First-principles data

Task: estimate the r²SCAN+D3(BJ) result for C48H20Cl4 (P-1) (remark: without LO-TO splitting).
Answer: highest optical phonon frequency at Γ 3257 cm⁻¹